First-principles data

formula  space group  method  result
purple plague (AuAl$_{2}$)  -  optB88-vdW  electronic density of states near the Fermi level (within about 0.2 eV) 0.310 states/eV per atom; average band velocity magnitude at E$_{F}$ 10.86 10⁵ m/s; G$_{Hill}$ 37.62 GPa; Young's modulus (Voigt–Reuss–Hill average) 100.7 GPa; elastic stiffness c11 138.2 GPa; elastic stiffness c12 86.13 GPa
K2IBr  P4/mmm  DFT-r2SCAN  elastic stiffness c13 3.85 GPa; elastic stiffness c33 34.95 GPa; elastic stiffness c44 4.43 GPa; VRH Poisson's ratio 0.273; isotropic aggregate V$_{P}$ 2.877 km/s; S-wave velocity of the polycrystalline material 1.608 km/s